Computed values

Formula  Symmetry  System  Theory  Remark  Work function [eV]
NiAgCu2Al6  Cm  (010) surface, 8.2 Å film  HSE06 hybrid DFT  -  4.67
Co6 Nb6 Ta1(10-11)  #166  t_film = 8.4 Å  r2SCAN meta-GGA  -  4.13
N1 S1 Sc4(010)  #12  t_film = 5.0 Å  DFT-LDA  -  3.19
Ca3 Zn1(100)  #62  t_film = 11.8 Å  N12  -  2.53
Fe1 Ni3(0001)  #194  t_film = 4.0 Å  optB86b-vdW+SOC  -  5.16
Al2 Cu1 Pt3(110)  #123  t_film = 4.0 Å  HSE06 hybrid DFT  doubtful  4.72
N2 Ti1 Zr1(10-10)  #164  t_film = 3.6 Å  HSE06 hybrid DFT  doubtful  3.42
Au4 Rh1  -  slab model of the (101) surface, film thickness ~10 Å, {531}-oriented with respect to the parent cubic axes  DFT (PBEsol)  -  5.39
YCo2Zn  R3m  (11-20) surface, 6.0 Å film  HISS  doubtful  3.73
L12 PtNi3  Pm-3m  (311) surface, 5.4 Å film  r2SCAN meta-GGA  -  4.68
Co3 Fe1 Ni8(10-10)  #162  t_film = 7.4 Å  r2SCAN meta-GGA  -  4.27
Cu1 Pt2 Ti1(110)  #123  t_film = 11.4 Å  TM  -  4.81
Ge1 Sr1  -  slab model of the (001) surface, ~10 Å thick  r2SCAN meta-GGA  -  2.94
Ir2 Pt1 Sc4(10-11)  #166  t_film = 7.7 Å  r2SCAN meta-GGA  -  2.87
Co1 Rh1(001)  #10  t_film = 18.9 Å  DFT (PBEsol)  -  5.12
As6 La1 Y5(010)  #12  t_film = 6.2 Å  optB88-vdW  -  3.94
Ca2 Ir3 V1(10-10)  #194  t_film = 14.2 Å  r2SCAN meta-GGA  -  3.13
Ni4 Sc3 Y1(10-10)  #166  t_film = 5.1 Å  GAM  -  3.18
Ge1 Rh1 Ru1 Ta1  -  slab model of the (100) surface, thickness ≈ 8 Å, Ir substituted for the outermost Rh  vdW-DF-C09  -  4.55
Ca1 Co1 Ge2 Pd1(100)  #119  t_film = 8.1 Å  r2SCAN meta-GGA  doubtful  3.93
C2 Nb1 Ta1(100)  #129  t_film = 4.7 Å  DFT (PBEsol)  -  4.16
Ba1 Ni2 Si1(10-10)  #194  t_film = 13.9 Å  HSE06 hybrid DFT  -  2.80
Ir1 Ru1 Sc2(110)  #225  t_film = 9.0 Å  DFT-LDA  -  4.40
MAX-phase V2GaC(11-20)  -  t_film = 7.3 Å  DFT-LDA  -  4.10
Ni1 Ru1 Si3 W1(11-20)  #160  t_film = 7.8 Å  HSE06 hybrid DFT  doubtful: this k-mesh is coarse for a metal  4.70
Co3Al  P-6m2  (11-20) surface, 7.7 Å film  MS-PBEl  -  4.21
Hf1 Ni1 Rh1 Sn1(110)  #216  t_film = 9.0 Å  r2SCAN meta-GGA  -  4.16
Bi1 Ga1 Zn1(110)  #216  t_film = 4.6 Å  rev-vdW-DF2  doubtful  4.11
In2 Se6 Ta3(10-11)  #155  t_film = 5.0 Å  DFT (PBEsol)  doubtful  4.37
In2 Pd3 Zn1(101)  #123  t_film = 12.0 Å  DFT (PBEsol)  -  4.37
Ag1 Mg3 Y3 Zn2(10-10)  #189  t_film = 6.5 Å  OFR2  -  2.99
V2Ni3  Cmcm  (001) surface, 8.2 Å film  HSE06 hybrid DFT  doubtful  4.39